DFT results

## the reaction IrCl(CO)* → Ir(CO)* + Cl* on Al/Ir-terminated IrAl(110)
harmonic transition-state theory on optB88-vdW//rev-vdW-DF2 results
remark: the same calculation in rev-vdW-DF2 missed its lab check on barriers
log10(k1/s⁻¹), forward step, T = 200 °C: 7.4
log10(k1/s⁻¹), forward step, T = 300 °C: 8.3
log10(k1/s⁻¹), forward step, T = 400 °C: 9.0
lg(k_rev/s⁻¹) at 300 °C, site-normalised, unit coverages: 10.8

## amorphous SiO2 with 4.1 OH/nm², reaction O-H* + RuO4 → O-RuO3(OH)* at a full inhibitor layer of (dimethylamino)trimethylsilane (bound by SiMe3(NMe2) + H* → SiC3H9* + C2H7N; 2.8 per nm²), less one molecule per cell,, A = 1.45 nm² per cell
HSE06-D3(BJ)//r2SCAN+rVV10 results
remark: not checked against measurements; its electronic state is in doubt; one patch of a glass that a learned potential made; the slab has a lower form
energy change of reaction from isolated reactants to adsorbed products: 0.77 eV

## Al in place of one N atom 2.4 Å below the N-terminated ε-TaN(10-11) surface
r2SCAN+rVV10 on rescaled rev-vdW-DF2 geometries results
remark: the same calculation in rev-vdW-DF2 missed its lab check on pure metals; metastable, as a structure with a displaced host atom lies lower
substitution energy (Al taken from solid Al, N returned to gaseous NH3 minus 3/2 H2): 7.03 eV
E_seg (vs. equivalent site 4.8 Å deep, negative when this site is preferred): -1.49 eV

## Nb3Ni2Si (Fd-3m), DFT-r2SCAN optimised crystal structure
r2SCAN + Boltzmann transport with a constant mean free path results
remark: not checked against measurements
transverse Lorentz-force magnetoresistance Δρ/ρ (mean over three axes, B × MFP = 100 T nm): 6.2 %
transverse Lorentz-force magnetoresistance Δρ/ρ (mean over three axes, B × MFP = 1000 T nm): 110 %
ordinary (orbital) longitudinal magnetoresistance averaged over three axes at a field–mean-free-path product of 100 T nm: 3.9 %
ordinary (orbital) longitudinal magnetoresistance averaged over three axes at a field–mean-free-path product of 1000 T nm: 41 %

## amorphous InGaZnO4 (a-InGaZnO4), In atom (with a share of the trapped electrons; neighbours O at 2.12, 2.23, 2.25, 2.29 and 2.40 Å; nearest metal Ga at 2.90 Å; 2.04 Å from the defect) at an O vacancy (charge 0; the missing O was bonded to 2 In, 1 Ga and 1 Zn; nearest metals Ga at 1.4 Å, In at 2.0 Å, Zn at 2.5 Å, In at 2.7 Å and Zn at 3.2 Å)
HSE06 on r2SCAN geometries results
remark: such values missed their lab check, which had only other elements; a learned potential made the glass
¹¹⁵In C_Q: 149 MHz
η (EFG): 0.87

## amorphous In-Ga-Zn oxide (In:Ga:Zn = 5:1:6), Zn atom (bonded to 4 O; 3.79 Å from the defect) at interstitial H (charge -1; as a hydroxyl; nearest metals In at 2.6 Å, In at 2.7 Å, In at 2.7 Å, Zn at 2.8 Å and Ga at 2.9 Å)
r²SCAN results
remark: not checked against measurements; a learned potential made the glass; metals trap two of the electrons, and in HSE06 such forms are almost never as stable as charge +1; includes a lasting rearrangement of the glass; without the cell's charged background, about 0.2 eV higher per unit of positive charge; with the core hole its sign may differ
initial-state Zn 1s binding energy relative to the average for zinc in the defect-free film: 0.23 eV
initial-state chemical shift of the Zn 1s XPS binding energy from the same atom's defect-free value: -0.02 eV

## bare Mo(110) surface, full inhibitor layer of pinacolborane (bound by HBpin → BC6H12O2* + ½ H2), inhibitor coverage 2.6 nm⁻² (molecules), 1.54 nm² cell
rev-vdW-DF2//r2SCAN+rVV10 results
remark: r2SCAN+rVV10 missed its lab check on layers' densities and losses; this form may be reached only by further steps
mean energy of reaction per molecule: -1.85 eV
ΔE_rxn for re-adsorbing the most weakly bound molecule: -1.87 eV

## amorphous Al2O3 with 7.2 OH/nm², reaction Mo(cht)(CO)3 → Mo(cht)(CO)2* + CO (Mo(cht)(CO)3 = tricarbonyl(cycloheptatriene)molybdenum) at a full inhibitor layer of aniline (bound by aniline + OH* → C6H6N* + H2O; 4.5 per nm²), surface cell area 1.11 nm², p = 10 Pa
transition-state theory on HSE06-D3(BJ)//r2SCAN+rVV10 results
remark: not checked against measurements; a structure isn't fully relaxed; from a constrained structure, not a true saddle; one patch of a glass that a learned potential made; other bonds change too; the slab has a lower form; with estimated vibrations
log10 of the surface reaction rate constant relative to the adsorbed state, k in s⁻¹, T = 250 °C: -70.2

## pristine Ir(111), Cl atom (bonded to 3 Ir of the surface) of reacted WCl6 (split into Cl5W (on Ir) and Cl (on Ir)), adsorption density 0.98 nm⁻²
r2SCAN ΔSCF on r2SCAN+rVV10 geometries results
remark: its lab check passed, but had no case like this; other products may be lower
EB(Cl 2p3/2) (EF = 0, calibrated to one experimental line): 198.64 eV

## the reaction Ir(CH2CHCH)* → Ir* + CH2CHCH* on Si-terminated IrSi(011) (axes b < a < c)
RPBE//rev-vdW-DF2 results
remark: the surface itself rearranges
activation barrier relative to the adsorbed reactant: 1.12 eV

## TMSDMA on the clean Pt(111) surface, molecular adsorption, coverage 0.94 nm⁻²
r2SCAN+rVV10 results
surface preparation energy (distortion to the adsorption geometry): 0.18 eV
ΔE_def of the adsorbate: 0.37 eV
interaction energy of the strained adsorbate and surface in the distortion/interaction analysis: -2.09 eV
adsorption energy contribution from nonlocal vdW correlation: -0.77 eV

## interstitial C near the interface of SiO2 on the polar faces of 4H-SiC, 4.2 Å into the 4H-SiC from interface 1, the Si face, (0001), of 4H-SiC against SiO2, bonded to 1 C + 2 Si at charge +2, bonded to 1 C + 3 Si at charge -2, Fermi level at the VBM of 4H-SiC, against graphite
r²SCAN results
remark: one site in one model; its depth differs with its charge; not checked against measurements
E_form(q = -1): 8.07 eV
E_form(q = -2): 10.84 eV

## germanium atom replacing tin in a free-standing SnO monolayer
r2SCAN+rVV10 results
stable defect charge q (EF = midgap): 0.00 e

## Cd-substituted GaAs (F-43m, 3.12% Cd occupancy on the Ga site, 6.9×10²⁰ cm⁻³), neutral dopants arranged periodically, fixed undoped r2SCAN cell, without spin-orbit interaction
LAK on r2SCAN geometries results
remark: the same calculation in HSE06 missed its lab check
blue shift of the absorption edge: 0.322 eV
m*_opt (holes): 0.437 m_e
bare free-carrier plasmon energy: 1.47 eV

## 4H-silicon carbide (P63mc), Se_C, ground-state structure at each charge state q
DD-r2SCAN results
remark: not checked against measurements
defect relaxation volume in charge state +2 at EF = E_VBM: 13.0 Å³
V_rel (q = +2, EF = CBM): 14.0 Å³
slope of defect formation energy vs. (001) biaxial tensile strain, charge state +2, Fermi level at VBM: -423 meV/%
rate of change of formation energy with axial tensile strain, stress applied along [100] only, charge +2, electron chemical potential at the valence band maximum: -169 meV/%

## rutile TiO2 (P42/mnm), Cu on Ti's site, charge -1, spin 1, about D2h symmetry, nucleus: O with 3 Ti at 1.95 to 1.99 Å, 4.51 Å from the atom with the most spin, mean of 2 alike
PBEsol on HSE06 geometries results
¹⁷O A_iso: -1.55 MHz
¹⁷O axial hyperfine parameter b with A∥ = a + 2b: -0.74 MHz
quadrupolar coupling constant χ of oxygen-17: 1.14 MHz
site spin magnetisation (Voronoi-cell integration): 0.009 electrons

## gaseous Ga(CH5N)H3 (CH5N has SMILES CN), from the crystal with space group C2/c, 4 formula units per primitive cell
rev-vdW-DF2 results
dipole moment: 4.97 D
lowest harmonic wavenumber: 86 1/cm
mean r(Ga–N): 2.146 Å

## Al(CH3CH(CH2)CH3)3 adsorbed on Al-terminated θ-CuAl2(001) precovered with 1.6 CH3CH(CH2)CH3 per nm², 1.83 nm² cell
rev-vdW-DF2 results
remark: the layer rearranges into a lower form than its reference; an adsorbed state may be short-lived; it may split as it lands
sum of net atomic Bader charges over the adsorbate: -0.37 e
adsorption-induced work function change: -0.15 eV
highest unscaled harmonic adsorbate frequency ω_max: 3011 1/cm

## gaseous In(OMe)2, name: dimethoxoindium
ωB97X-D3(BJ) results
Hirshfeld charge of the indium atom: 0.58 e
Hirshfeld q(OMe) per ligand: -0.29 e
Hirshfeld spin population ρ_spin(In): 0.63
Hirshfeld spin population ρs of each OCH₃ ligand: 0.18

## α-In2Se3-type monolayer of In2Se3 in its polar form, the polar form is taken with its fourfold metal below and sixfold above, doped by two symmetric gates, carriers at 300 K, atoms held fixed, steps are vacuum above minus below, each extrapolated to the plane midway between the outermost atoms
GGA-PBEsol results
remark: not checked against measurements
ΔV at nh = 10×10¹³ cm⁻²: -952.0 mV
ΔV at nh = 3×10¹³ cm⁻²: -1149.1 mV
ΔV at nh = 1×10¹³ cm⁻²: -1204.2 mV
ΔV (undoped): -1231.4 mV
electrostatic potential jump at a sheet electron density of 1×10¹³ cm⁻²: -1200.0 mV
electrostatic potential jump at a sheet electron density of 3×10¹³ cm⁻²: -1136.5 mV

## beta-silicon nitride (P63/m), O_N–O_i, charge 0, spin 1/2, on the N site with 3 Si at a mean 1.73 Å, about Cs symmetry, nucleus: N with 3 Si at 1.71 to 1.74 Å, 2.58 Å from the atom with the most spin
r2SCAN on HSE06 geometries results
CQ(¹⁴N): -1.96 MHz
site spin magnetisation (Voronoi-cell integration): 0.046 electrons

## gas-phase reaction Si(iPr)4 → Si(iPr)3 + iPr
ωB97M-V//PBE0-D3(BJ) results
bond dissociation enthalpy at 298 K: 352.3 kJ mol⁻¹
reaction Gibbs energy, ΔrG, at T = 298 K and p = 1 bar: 284 kJ mol⁻¹
reaction Gibbs energy, ΔrG, at T = 500 K and p = 1 bar: 238 kJ mol⁻¹
reaction Gibbs energy, ΔrG, at T = 700 K and p = 1 bar: 193 kJ mol⁻¹

## the gas-phase dissociative electron attachment e⁻ + IrF3(NH2) → IrF3⁻ + NH2
r2SCAN-D4//ωB97X-D3(BJ) results
remark: not checked against measurements; a ground state's spin is unsure
thermochemical threshold at 0 K: 0.59 eV

## α-AlF3(01-12) plus one AlF3 unit, reaction Al* + 3 F* + 3 SiBr4(g) → AlBr3(g) + 3 SiFBr3(g) at the added Al atom (originally bonded to 5 F), surface area of 1.92 nm² per cell
rev-vdW-DF2//r2SCAN+rVV10 results
remark: r2SCAN+rVV10 missed its lab check on which materials etch
ΔE_overall per atom removed: 2.14 eV

## MgCp2 adsorbed on Ge(100)-(2×1), with one Cl on each dimer atom, molecular adsorption, coverage 0.78 nm⁻²
HSE06-D3//r2SCAN+rVV10 results
remark: not checked against measurements; at best metastable, as a reacted form is lower in r2SCAN+rVV10
E_ads (negative for stable adsorption): -0.52 eV

## gas-phase reaction Sr(NMe2)2 → Sr(NMe2) + NMe2
a collision-limit estimate on ωB97M(2)//PBE0-D3(BJ) results
remark: not checked against measurements
common logarithm of an upper bound on the high-pressure-limit rate constant in s⁻¹ at 200 °C: -7.5
common logarithm of an upper bound on the high-pressure-limit rate constant in s⁻¹ at 300 °C: -2.9
common logarithm of an upper bound on the high-pressure-limit rate constant in s⁻¹ at 400 °C: 0.3

## free-standing (111) slab of monoclinic (P21/c) ZrO2 with 5 cation layers, HF coverage of 1 per 49 Å² on each side
r2SCAN+rVV10 results
remark: not checked against measurements
average metal–oxygen bond distance for surface O bonded to 4 cations: 2.21 Å
average q_Bader of surface O bound to 4 cations: -1.35 e
avg. M–OH bond length (surface OH, bound to 2 cations): 2.15 Å
average Bader charge of surface OH bonded to 2 cations: -0.67 e

## silicon, Zn_Si–Li_i, ground-state structure at each charge state q
HSE results
ΔEf (q = -1, EF = E_VBM) at a hydrostatic volume change ΔV/V0 = -1.5%: 68 meV
ΔEf (q = -1, EF = E_VBM) at a hydrostatic volume change ΔV/V0 = +1.5%: -69 meV
strain-induced change in formation energy of the defect in charge state -1 with the Fermi level at the valence band maximum, most favourable orientation, (001) biaxial strain of -2%: 16 meV
strain-induced change in formation energy of the defect in charge state -1 with the Fermi level at the valence band maximum, most favourable orientation, (001) biaxial strain of +2%: -287 meV
change in defect formation energy at -1% strain under uniaxial stress along [110] for charge state -1, most favorable orientation, Fermi level at the VBM: -53 meV
change in defect formation energy at +1% strain under uniaxial stress along [110] for charge state -1, most favorable orientation, Fermi level at the VBM: -72 meV

## amorphous In-Ga-Zn-O (In:Ga:Zn = 2:1:2), H atom (neighbours Zn at 1.71 Å (which has 3 O), Zn at 1.73 Å (3 O); nearest O at 2.71 and 2.90 Å) at an O vacancy holding two H (charge +2; as one H on metal and a hydroxyl; the missing O was bonded to 1 In, 1 Ga and 2 Zn; nearest metals Zn at 1.8 Å, Zn at 2.0 Å, Ga at 2.2 Å, In at 2.9 Å and Zn at 3.3 Å)
r²SCAN results
remark: such values missed their lab check, which had only other elements; a learned potential made the glass
²H quadrupole coupling constant C_Q: -0.039 MHz
η (EFG): 0.89

## gaseous TMCTS, name: 2,4,6,8-tetramethylcyclotetrasiloxane
ωB97X-D3(BJ) results
distance between bonded carbon and hydrogen atoms: 1.101 Å
distance between bonded silicon and carbon atoms: 1.850 Å
distance between bonded silicon and hydrogen atoms: 1.487 Å
distance between bonded silicon and oxygen atoms: 1.638 Å

## gas-phase dissociative electron attachment e⁻ + CuCl(PMe3) → CuCl⁻ + PMe3
ωB97M-V//ωB97X-D3(BJ) results
remark: not checked against measurements
thermochemical threshold at 0 K: 0.91 eV

## titanium trialuminide (I4/mmm), vacancy-mediated migration of Li, at an Al lattice site with a paired Al vacancy, rich limits bounded by the pure elements or by spontaneously forming vacancies, no competing compounds included
optB86b-vdW on r2SCAN geometries results
remark: the same calculation in r2SCAN missed its lab check; an upper bound; diffusion in real samples may be far faster
Q with thermal equilibrium vacancies (Ti-rich limit): 2.66 eV
Q with thermal equilibrium vacancies (Al-rich limit): 3.20 eV